According to PBE, the (100) face of orthorhombic ordered InP0.5As0.5 [Pmn21] (film 6.4 angstroms in thickness) has a calculated electronic band gap of 0.6 eV.